Crystal; Case; Functional; Remark; Lowest-formation-energy charge state with the Fermi level at the valence band edge of amorphous HfO2 [e]; Stable charge state with the Fermi level at the conduction band minimum of a-HfO2 [e]
V_O near the a-HfO2/a-Al2O3 interface; site in the amorphous Al2O3 film, 0.1 Å off interface 1, bonds to 1 aluminum and 2 hafnium; HISS; "one site in one model; shallow levels aren't counted; the defect moves or rebonds away from this site; a lower structure may be missing"; 2; -2